Mg3NbAu4 (space group P4/mmm, #123) by MS-PBEl → volume 17.3 Å3/atom